DFT results

| Formula | Symmetry | System | Functional | Remark | Electron affinity [eV] |
|---|---|---|---|---|---|
| Ag2HgGeSeTe3 | Cm, no. 8 | (010) surface plane, d_slab = 4.4 Å | vdW-DF2 | - | 4.3 |
| La2ZnPtO6 | R-3, no. 148 | (11-20) surface plane, d_slab = 11.4 Å | GGA-PBEsol | - | 4.8 |
| Sn2Ge2S3Se5 | Pm, no. 6 | free-standing 2D crystal, 2-layer-thick film | r2SCAN+rVV10 | doubtful | 5.8 |
| Ga3BNAs3 | Cm, no. 8 | (010) surface plane, d_slab = 9.1 Å | GGA-PBEsol | - | 4.3 |